Within transition-state theory on rev-vdW-DF2//r2SCAN+rVV10, the reaction O-[C3H9Si]* + MoCl5 → O-MoCl4* + [C3H9Si]Cl at a full inhibitor layer of (dimethylamino)trimethylsilane (bound by SiMe3(NMe2) + H* → SiC3H9* + C2H7N; 3.1 per nm²), less one molecule per cell, on hydroxylated monoclinic HfO2(-111) surface with 2.3 terminal and 2.3 bridging OH groups per nm² (1.31 nm² periodic slab, gas held at 10 Pa) (remark: not checked against measurements; other bonds change too; the reference layer relaxed to a lower form; with estimated vibrations) is found to have a log10 of the net rate per site in s⁻¹, ignoring competing reactions (250 °C) of -0.9, a log10 of the net rate per site in s⁻¹, ignoring competing reactions (400 °C) of -1.2 and a log10 of the net rate per site in s⁻¹, ignoring competing reactions (550 °C) of -1.3.
The reaction Hf(NMe2)4 → C8H23HfN4* + H* (by C-H scission; Hf(NMe2)4 = tetrakis(dimethylamido)hafnium) at a full inhibitor layer of 1-hexene (bound by BuCHCH2 → C6H11* + ½ H2; 4.4 per nm²) on Ru (0001), bare (1.57 nm² periodic slab, gas held at 10 Pa) was studied in transition-state theory on optB88-vdW//r2SCAN+rVV10 (remark: not checked against measurements; assumes that the H is carried off; the inhibitors move aside, over an unknown barrier; with estimated vibrations), where its log10 of the net rate per site in s⁻¹, ignoring competing reactions (150 °C) equals -26.9, its log10 of the net rate per site in s⁻¹, ignoring competing reactions (250 °C) equals -23.0 and its log10 of the net rate per site in s⁻¹, ignoring competing reactions (350 °C) equals -20.4.
The reaction O-H* + MoO2Br2 → O-MoOBr2(OH)* on disordered RuO2 layer on Ru(0001), with 3.8 OH per nm² (a model of ruthenium's native oxide) (1.57 nm² periodic slab, gas held at 10 Pa) was studied in transition-state theory on optB88-vdW//r2SCAN+rVV10 (remark: r2SCAN+rVV10 missed its lab check on sticking probabilities; a structure isn't fully relaxed; includes a change of the surface's moments; its electronic state is in doubt; one patch of a glass that a learned potential made; other bonds change too; the adsorbed molecule has a nearly broken bond; the product can fall back, so it assumes a further step that takes 1 s; with estimated vibrations), where its log10 of the net rate per site in s⁻¹, ignoring competing reactions (150 °C) equals -9.5, its log10 of the net rate per site in s⁻¹, ignoring competing reactions (250 °C) equals -7.6, its log10 of the net rate per site in s⁻¹, ignoring competing reactions (350 °C) equals -6.4 and its log10 of the net rate per site in s⁻¹, ignoring competing reactions (450 °C) equals -7.0.
The reaction [C6H5N]H* + Al(iBu)3 → [C6H5N]Al(iBu)2* + isobutane (Al(iBu)3 = triisobutylaluminium) at a full inhibitor layer of aniline (bound by aniline → C6H6N* + ½ H2; 2.7 per nm²) on W (110), bare (1.48 nm² periodic slab, gas held at 10 Pa) was studied in transition-state theory on r2SCAN+rVV10 (remark: not checked against measurements; with estimated vibrations), where its log10 of the net rate per site in s⁻¹, ignoring competing reactions (150 °C) equals -0.4, its log10 of the net rate per site in s⁻¹, ignoring competing reactions (250 °C) equals 0.6 and its log10 of the net rate per site in s⁻¹, ignoring competing reactions (350 °C) equals 0.0.
Within transition-state theory on rev-vdW-DF2//r2SCAN+rVV10, the reaction Hf(MeCp)2Me2 → Hf(MeCp)Me2* + MeCp* (Hf(MeCp)2Me2 = dimethylbis(methylcyclopentadienyl)hafnium) on Co (0001), bare (1.47 nm² periodic slab, gas held at 10 Pa) (remark: this method missed its lab check on sticking probabilities; crowded by its periodic images; from a constrained structure, not a true saddle; with estimated vibrations) is found to have a log10 of the net rate per site in s⁻¹, ignoring competing reactions (150 °C) of -0.9, a log10 of the net rate per site in s⁻¹, ignoring competing reactions (250 °C) of -1.3, a log10 of the net rate per site in s⁻¹, ignoring competing reactions (350 °C) of -1.5 and a log10 of the net rate per site in s⁻¹, ignoring competing reactions (450 °C) of -1.6.
The reaction Ru(tmm)(CO)3 → Ru(CO)3* + tmm* (Ru(tmm)(CO)3 = tricarbonyl(trimethylenemethane)ruthenium) on bare Cu(111) (0.88 nm² cell, gas at 10 Pa) was studied in transition-state theory on rev-vdW-DF2//r2SCAN+rVV10 (remark: this method missed its lab check on sticking probabilities; a lower, reacted state exists; crowded by its periodic images; the product can fall back, so it assumes a further step that takes 1 s; the saddle covers only part of the step; the saddle may be that of another motion; with estimated vibrations), where its log10 of the net rate per site in s⁻¹, ignoring competing reactions (150 °C) equals -2.4, its log10 of the net rate per site in s⁻¹, ignoring competing reactions (250 °C) equals -4.5, its log10 of the net rate per site in s⁻¹, ignoring competing reactions (350 °C) equals -5.9 and its log10 of the net rate per site in s⁻¹, ignoring competing reactions (450 °C) equals -6.8.
The reaction Al(iBu)3 → Al(iBu)2* + iBu* (Al(iBu)3 = triisobutylaluminium) at a full inhibitor layer of butanethiol (bound by BuSH → C4H9S* + ½ H2; 5.9 per nm²), less one molecule per cell, on Mo (110), bare (1.54 nm² periodic slab, gas held at 10 Pa) was studied in transition-state theory on rev-vdW-DF2//r2SCAN+rVV10 (remark: not checked against measurements; a surface atom is drawn up, over an unknown barrier; from a constrained structure, not a true saddle; the final products' energy is unknown; with estimated vibrations), where its log10 of the net rate per site in s⁻¹, ignoring competing reactions (150 °C) equals -67.8, its log10 of the net rate per site in s⁻¹, ignoring competing reactions (250 °C) equals -55.5 and its log10 of the net rate per site in s⁻¹, ignoring competing reactions (350 °C) equals -47.2.
Within transition-state theory on r2SCAN+rVV10, the reaction [C4H10O2Si]H* + Ru(EtCp)2 → [C4H10O2Si]Ru(EtCp)* + EtCpH (Ru(EtCp)2 = bis(ethylcyclopentadienyl)ruthenium) at a full inhibitor layer of butyltrihydroxysilane (bound by Si(nBu)(OH)3 + H* → SiC4H11O2* + H2O; 2.8 per nm²), less one molecule per cell, on a-SiO2 slab with 4.1 surface OH per nm² (1.45 nm² periodic slab, gas held at 10 Pa) (remark: not checked against measurements; an unconfirmed saddle; one patch of a glass that a learned potential made; the separated products may be too high; the slab has a lower form; with estimated vibrations) is found to have a log10 of the net rate per site in s⁻¹, ignoring competing reactions (150 °C) of -17.0, a log10 of the net rate per site in s⁻¹, ignoring competing reactions (250 °C) of -14.1 and a log10 of the net rate per site in s⁻¹, ignoring competing reactions (350 °C) of -12.3.
The reaction Si-H* + Hf(MeCp)2Me(OMe) → Si-OMe* + HfH(MeCp)2Me (Hf(MeCp)2Me(OMe) = methoxo(methyl)bis(methylcyclopentadienyl)hafnium) on Si(100) (2×1) reconstructed surface with every dimer atom capped by one H (1.18 nm² periodic slab, gas held at 10 Pa) was studied in transition-state theory on r2SCAN+rVV10 (remark: this method missed its lab check on sticking probabilities; a higher saddle may lie on the way; an unconfirmed saddle; from a constrained structure, not a true saddle), where its log10 of the net rate per site in s⁻¹, ignoring competing reactions (150 °C) equals -14.6, its log10 of the net rate per site in s⁻¹, ignoring competing reactions (250 °C) equals -12.5, its log10 of the net rate per site in s⁻¹, ignoring competing reactions (350 °C) equals -11.0 and its log10 of the net rate per site in s⁻¹, ignoring competing reactions (450 °C) equals -10.0.
The reaction O-[C6H11]* + HfCl4 → O-HfCl3* + [C6H11]Cl* at a full inhibitor layer of 3-hexyne (bound by hexyne + H* → C6H11*; 2.8 per nm²), less one molecule per cell, on wurtzite CoO(0001) with 5.7 bridging OH per nm² (a model of cobalt's native oxide) (1.40 nm² cell, gas at 10 Pa) was studied in transition-state theory on rev-vdW-DF2//r2SCAN+rVV10 (remark: not checked against measurements; an unconfirmed saddle; other bonds change too; the product can fall back, so it assumes a further step that takes 1 s; this method nearly closes the oxide's gap; with estimated vibrations), where its log10 of the net rate per site in s⁻¹, ignoring competing reactions (150 °C) equals -19.3, its log10 of the net rate per site in s⁻¹, ignoring competing reactions (250 °C) equals -13.5 and its log10 of the net rate per site in s⁻¹, ignoring competing reactions (350 °C) equals -10.9.
The reaction O-H* + MoCl5 → O-MoCl4* + HCl at a full inhibitor layer of octylphosphonic acid (bound by OctPO3H2 → OctPO3H2*; 4.5 per nm²), less one molecule per cell, on a-Al2O3 slab with 7.2 surface OH per nm² (1.11 nm² periodic slab, gas held at 10 Pa) was studied in transition-state theory on optB88-vdW//r2SCAN+rVV10 (remark: not checked against measurements; a product has no bond to the surface, and might desorb; a surface atom is drawn up, over an unknown barrier; from a constrained structure, not a true saddle; one patch of a glass that a learned potential made; the reference layer relaxed to a lower form; the slab has a lower form; the true top may be higher; with estimated vibrations), where its log10 of the net rate per site in s⁻¹, ignoring competing reactions (250 °C) equals -4.1, its log10 of the net rate per site in s⁻¹, ignoring competing reactions (400 °C) equals -3.7 and its log10 of the net rate per site in s⁻¹, ignoring competing reactions (550 °C) equals -3.4.
The reaction O-H* + MoO2Cl2 → O-MoO2Cl* + HCl at a full inhibitor layer of butanethiol (bound by BuSH + OH* → C4H9S* + H2O; 3.0 per nm²) on hydroxylated monoclinic ZrO2(-111) with 4.5 bridging OH nm⁻² (1.33 nm² periodic slab, gas held at 10 Pa) was studied in transition-state theory on HSE06-D3(BJ)//r2SCAN+rVV10 (remark: not checked against measurements; from a constrained structure, not a true saddle; the products lie above the transition state; the separated products may be too high; with estimated vibrations), where its log10 of the net rate per site in s⁻¹, ignoring competing reactions (250 °C) equals 2.6, its log10 of the net rate per site in s⁻¹, ignoring competing reactions (400 °C) equals 4.1 and its log10 of the net rate per site in s⁻¹, ignoring competing reactions (550 °C) equals 4.1.
The reaction Hf(NMe2)4 → C8H23HfN4* + H* (by C-H scission; Hf(NMe2)4 = tetrakis(dimethylamido)hafnium) at a full inhibitor layer of 3-hexyne (bound by hexyne → C6H9* + H*; 2.6 per nm²) on bare C54-TiSi2(001) (1.57 nm² cell, gas at 10 Pa) was studied in transition-state theory on rev-vdW-DF2//r2SCAN+rVV10 (remark: not checked against measurements; a product has no bond to the surface, and might desorb; assumes that the H is carried off; the slab has a lower form; with estimated vibrations), where its log10 of the net rate per site in s⁻¹, ignoring competing reactions (150 °C) equals -19.1, its log10 of the net rate per site in s⁻¹, ignoring competing reactions (250 °C) equals -16.9 and its log10 of the net rate per site in s⁻¹, ignoring competing reactions (350 °C) equals -15.3.
Within transition-state theory on r2SCAN+rVV10, the reaction [C4H9S]* + Ru(EtCp)2 → EtCp* + [C4H9S]Ru(EtCp) (Ru(EtCp)2 = bis(ethylcyclopentadienyl)ruthenium) at a full inhibitor layer of butanethiol (bound by BuSH → C4H9S* + H*; 4.4 per nm²) on bare NiSi(010), in the setting Pnma, whose b is the shortest axis (1.13 nm² cell, gas at 10 Pa) (remark: not checked against measurements; from a constrained structure, not a true saddle; the final products' energy is unknown; the slab has a lower form; with estimated vibrations) is found to have a log10 of the net rate per site in s⁻¹, ignoring competing reactions (150 °C) of -57.8, a log10 of the net rate per site in s⁻¹, ignoring competing reactions (250 °C) of -47.0 and a log10 of the net rate per site in s⁻¹, ignoring competing reactions (350 °C) of -39.7.
Within transition-state theory on rev-vdW-DF2//r2SCAN+rVV10, the reaction Si-H* + Hf(NMe2)4 → Si-NMe2* + HfH(NMe2)3 (Hf(NMe2)4 = tetrakis(dimethylamido)hafnium) on Si0.5Ge0.5(100)-(2×1):H (1 H per dimer atom) (1.22 nm² periodic slab, gas held at 10 Pa) (remark: this method missed its lab check on sticking probabilities; an approximate top, which may be no true saddle; one random arrangement of the alloy; with estimated vibrations) is found to have a log10 of the net rate per site in s⁻¹, ignoring competing reactions (150 °C) of -6.0, a log10 of the net rate per site in s⁻¹, ignoring competing reactions (250 °C) of -5.6, a log10 of the net rate per site in s⁻¹, ignoring competing reactions (350 °C) of -5.3 and a log10 of the net rate per site in s⁻¹, ignoring competing reactions (450 °C) of -5.0.
Within transition-state theory on optB88-vdW//r2SCAN+rVV10, the reaction Ru(cymene)(chd·H)* + H2 → Ru(chd·H)(H2)* + cymene on β-Si3N4(0001) with 6.0 OH and 6.0 NH per nm², carrying the product of O-H* + Ru(cymene)(chd) → O-Ru(cymene)(chd·H)* (1.50 nm² periodic slab, gas held at 10 Pa) (remark: not checked against measurements; a lower path may exist; from a constrained structure, not a true saddle; the slab has a lower form; with estimated vibrations) is found to have a log10 of the net rate per site in s⁻¹, ignoring competing reactions (150 °C) of -12.0, a log10 of the net rate per site in s⁻¹, ignoring competing reactions (250 °C) of -8.8, a log10 of the net rate per site in s⁻¹, ignoring competing reactions (350 °C) of -6.5 and a log10 of the net rate per site in s⁻¹, ignoring competing reactions (450 °C) of -4.9.
The reaction C5H13O3Si* + H* → C5H14O3Si at a full inhibitor layer of trimethoxy(propyl)silane (bound by Si(nPr)(OMe)3 + H* → SiC5H13O2* + CH4O; 2.0 per nm²) on OH-terminated a-WO3 (4.1 OH/nm²) as a model for tungsten native oxide (1.46 nm² of surface per supercell) was studied in transition-state theory on HSE06-D3(BJ)//r2SCAN+rVV10 (remark: r2SCAN+rVV10 missed its lab check on layers' densities and losses; one patch of a glass that a learned potential made; other bonds change too; the reference surface relaxed to a lower form), where its log10 of the net rate per site in s⁻¹, ignoring competing reactions (150 °C) equals -8.5, its log10 of the net rate per site in s⁻¹, ignoring competing reactions (250 °C) equals -4.5, its log10 of the net rate per site in s⁻¹, ignoring competing reactions (350 °C) equals -1.7 and its log10 of the net rate per site in s⁻¹, ignoring competing reactions (450 °C) equals 0.3.
Within transition-state theory on rev-vdW-DF2//r2SCAN+rVV10, the reaction Ru(PhEt)(Et-chd) → C16H21Ru* + H* (by C-H scission; Ru(PhEt)(Et-chd) = (1-ethyl-1,4-cyclohexadiene)(ethylbenzene)ruthenium) on a-MoO3 surface (4.1 OH nm⁻²) representing the native oxide of molybdenum (1.46 nm² periodic slab, gas held at 10 Pa) (remark: this method missed its lab check on sticking probabilities; a by-product's leaving isn't counted; a lower path may exist; an upper limit; from a constrained structure, not a true saddle; its electronic state is in doubt; one patch of a glass that a learned potential made; other bonds change too; the product can fall back, so it assumes a further step that takes 1 s; with estimated vibrations) is found to have a log10 of the net rate per site in s⁻¹, ignoring competing reactions (150 °C) of -8.6, a log10 of the net rate per site in s⁻¹, ignoring competing reactions (250 °C) of -7.1, a log10 of the net rate per site in s⁻¹, ignoring competing reactions (350 °C) of -7.5 and a log10 of the net rate per site in s⁻¹, ignoring competing reactions (450 °C) of -8.6.
The reaction MoOF3* + H2 → MoHF3(OH)* on AlN(0001), with NH2 on three in four of the top Al atoms and NH3 on the rest, carrying the product of N-H* + MoOF4 → N-MoOF3* + HF (1.00 nm² cell, gas at 10 Pa) was studied in transition-state theory on rev-vdW-DF2//r2SCAN+rVV10 (remark: not checked against measurements; the adsorbed and transition states count from slightly different forms of the surface; the polar slab has an unscreened field; the precursor's own reaction is doubtful; the product can fall back, so it assumes a further step that takes 1 s; the reference surface relaxed to a lower form; with estimated vibrations), where its log10 of the net rate per site in s⁻¹, ignoring competing reactions (150 °C) equals -23.5, its log10 of the net rate per site in s⁻¹, ignoring competing reactions (250 °C) equals -21.3, its log10 of the net rate per site in s⁻¹, ignoring competing reactions (350 °C) equals -19.7 and its log10 of the net rate per site in s⁻¹, ignoring competing reactions (450 °C) equals -18.7.
Within transition-state theory on optB88-vdW//r2SCAN+rVV10, the reaction Mo(PhEt)(PhEt·H)* + H2 → MoH(PhEt)(PhEt·H)* + H* (with that H on an atom that held the fragment) on amorphous Ta2O5 (4.7 OH per nm²) after chemisorption of Mo(PhEt)2 as O-Mo(PhEt)(PhEt·H)* at O-H* sites, with no ligand released (1.27 nm² periodic slab, gas held at 10 Pa) (remark: not checked against measurements; a higher saddle may lie on the way; a lower path may exist; includes a rearrangement of the surface; one patch of a glass that a learned potential made; the adsorbed and transition states count from slightly different forms of the surface; the precursor's own reaction is doubtful; the product can fall back, so it assumes a further step that takes 1 s; the reference surface isn't in its lowest form; the slab has a lower form; the surface rearranged as it relaxed; with estimated vibrations) is found to have a log10 of the net rate per site in s⁻¹, ignoring competing reactions (150 °C) of -21.4, a log10 of the net rate per site in s⁻¹, ignoring competing reactions (250 °C) of -19.0, a log10 of the net rate per site in s⁻¹, ignoring competing reactions (350 °C) of -17.4 and a log10 of the net rate per site in s⁻¹, ignoring competing reactions (450 °C) of -16.2.
Within transition-state theory on optB88-vdW//r2SCAN+rVV10, the reaction butanal → C4H7O* + H* (by C-H scission, on the surface's metal atoms) on bare cubic TaN(100), distorted (1.54 nm² cell, gas at 10 Pa) (remark: r2SCAN+rVV10 missed its lab check on sticking probabilities; a bond of the adsorbed molecule is much longer than in the gas; a lower path may exist; a structure isn't fully relaxed; assumes that the H is carried off; its electronic state is in doubt; the ideal slab's distortion is peculiar to this cell; with estimated vibrations) is found to have a log10 of the net rate per site in s⁻¹, ignoring competing reactions (150 °C) of 0.3, a log10 of the net rate per site in s⁻¹, ignoring competing reactions (250 °C) of 2.9, a log10 of the net rate per site in s⁻¹, ignoring competing reactions (350 °C) of 4.2 and a log10 of the net rate per site in s⁻¹, ignoring competing reactions (450 °C) of 4.4.